Simulation summary

LDA run on Ta₂Rh₂In, slab cut parallel to the (001) plane, ~8 Å thick, indexed on the ordered crystal's axes, outermost Ta replaced by V finished: net magnetization = 0.8 μ_B/atom
HSE06 run on ScHfCo₂(1 1 0) [P4/mmm], film thickness 4.4 Å finished: net magnetization = 0.2 μ_B/atom
LDA run on UPdGa [P6̄2m] finished: net magnetization = 0.7 μ_B/atom
r²SCAN+rVV10 run on VSiSb(1 0 0) [P4/nmm], film thickness 3.5 Å finished: net magnetization = 0.7 μ_B/atom
r²SCAN+rVV10 run on LaFe₂Si [R3̄m] finished: net magnetization = 0.9 μ_B/atom
PBEsol+SOC run on GdCu₂Si₂ [I4/mmm] finished: net magnetization = 1.4 μ_B/atom
WC run on Mn4GaAl5 [C2/m] finished: net magnetization = 0.9 μ_B/atom
OFR2 run on Cr₂Co₃Ni₃S₈ [F222] finished: net magnetization = 0.4 μ_B/atom
r²SCAN+rVV10 run on Co₃Ni₃Cu [P6₃/m] finished: net magnetization = 1.1 μ_B/atom
r2SCAN run on V₃Co₇(1 0 0) [C2/m], film thickness 12.4 Å (remark: doubtful) finished: net magnetization = 0.3 μ_B/atom
PBEsol run on TiVC₂, slab cut parallel to the (112̄0) plane, ~7 Å thick, indexed on the ordered crystal's axes, outermost V replaced by Cr finished: net magnetization = 0.2 μ_B/atom
r2SCAN run on Ni5In [Cmmm], (100) surface, 7.3 Å film finished: net magnetization = 0.5 μ_B/atom